* Hg1 Pb1 S1 Se1 (P63mc): WC (remark: doubtful: it includes the strain energy of another functional's geometry) ΔE_f -0.19 eV per atom
* Ge1 Sc4 Sn3 Ta4 (I4mm): vdW-DF3-opt1 ΔE_f -0.45 eV per atom